DFT results

bare C54-TiSi2(001), surface Ti atom (bonded to H and 8 Si, and to C of the adsorbate; level with the adsorbate-free surface's top heavy atom) beside intact adsorbed AlEt3, coverage 0.64 per nm²; RPBE ΔSCF on r²SCAN+rVV10 geometries (remark: its lab check passed, but had no case like this; the thin slab distorts; the surface is metastable, as it has a lower form; its calibration, in a metal, may not carry over); Ti 2p3/2 core-electron binding energy (CEBE) from EF on a scale anchored to one measured line: 453.89 eV